Calculations on SiH₄ on the chlorinated rutile TiO₂(110) surface carrying 2.6 terminal and 2.6 bridging Cl atoms per nm² (non-dissociative adsorption, θ = 0.87 nm⁻²) with rev-vdW-DF2//r2SCAN+rVV10 (remark: not checked against measurements; depends on the slab's thickness; at best metastable, as a reacted form is lower in r2SCAN+rVV10) yield an adsorption energy (negative if bound) of -0.48 eV.
With rev-vdW-DF2, we obtain for CF₂O on Rh(111) (remark: this method missed its lab check) an adsorption energy E_ads (negative = bound) of -0.57 eV and a formation energy referenced to gas-phase H₂O, CH₄, HF and H₂ of 2.19 eV.
With rev-vdW-DF2, we obtain for NH₃ on clean NiSi(010) (Pnma setting, b the shortest axis) (non-dissociative adsorption, θ = 0.89 nm⁻²) (remark: not checked against measurements; the thin slab distorts; the surface is metastable, as it has a lower form) an adsorption energy (negative if bound) of -1.13 eV.
Calculations on HNEt2 adsorbed on fluorinated α-Al2O3(0001), with 15.3 bridging F per nm² (coverage 0.73 per nm², intact) with rev-vdW-DF2//r2SCAN+rVV10 (remark: not checked against measurements) yield an adsorption energy (negative if bound) of -0.35 eV.